DFT results

## Ba6Se5 in C2/m, no. 12
PET-OMAD-S (machine-learned potential) results
bulk modulus K: 30 GPa

## MnAl, (100) film, around 8 Å in thickness, indices relative to the ordered structure's axes, outermost Al exchanged for Ga
GGA-PBEsol results
DOS within ~0.2 eV of E_F: 0.697 states/eV per atom
degree of spin polarisation around E_F: -37.65 %
highest spin magnetic moment among all atomic sites: 2.814 μB

## LaAl2C2 in P-3m1
GGA-PBEsol results
atomic volume: 13.8 Å3/atom

## Zn3S2Se in P-4m2, no. 115, Bi(Se), 1/8 substitution
DD-RSH-CAM results
calculated E_LUMO − E_HOMO: 0.000 eV
highest spin magnetic moment among all atomic sites: 0.264 μB

## Ga6NAs4Sb in Cm
vdW-DF3-opt2 results
DOS within ~0.4 eV of E_F: 0.111 states/eV per atom

## Tl2Cu2ZrS4 in C2/m, (010) surface, 5.6 Å film
r²SCAN results
ionisation energy: 4.72 eV

## Ge3Sb2Se3Te3 in Cm
rVV10 results
DOS within ~0.4 eV of E_F: 0.241 states/eV per atom

## VFe4Ga3 in I4/mmm
GGA-PBEsol results
lattice parameter a: 4.014 angstrom
unit-cell parameter c: 11.33 angstrom

## Mn2FeGe in F-43m, (110) surface, 8.0 Å film
HISS results
DOS within ~0.2 eV of E_F: 0.196 states/eV per atom
degree of spin polarisation around E_F: 55.73 %
highest spin magnetic moment among all atomic sites: 3.996 μB

## Hf2Zr3C2N3 in Cm, no. 8, Zr(Hf)^{0} (next to 6 N), calculated in a cell of 30 atoms
r²SCAN results
average nearest-neighbor outward relaxation at the defect site: 0.040 angstrom
maximum displacement of a host atom from its unrelaxed position: 0.045 angstrom

## ZrSnS2Te2 in Pm, sheet, 1 layer
HSE06+D3(BJ) results
calculated energy band gap: 0.00 eV

## Sc2Ti3Mn3P4 in Pmm2, no. 25
GGA-PBEsol results
DOS within ~0.4 eV of E_F: 0.620 states/eV per atom
degree of spin polarisation around E_F: 9.32 %
highest spin magnetic moment among all atomic sites: 2.989 μB

## Ga4PBi3 in P-43m, no. 215
LDA results
atomic volume: 28.0 Å3/atom

## TaAlSi in P3_212, no. 153, (0001) face, d_slab = 13.5 Å
PET-OMAD-S (machine-learned potential) results
γ_surf: 2.20 J/m²

## WSi2C3 in I-4m2, (100) surface, 6.2 Å film
r²SCAN results
ionisation energy: 5.10 eV

## Zr4CN2 in Imma
r²SCAN results
mass density: 6.752 g/cc
avg. NN distance r_NN: 2.276 angstrom
lattice parameter a: 6.580 angstrom
b lattice parameter: 9.212 angstrom
unit-cell parameter c: 6.571 angstrom
average distance between N and its 6 nearest neighbours: 2.291 angstrom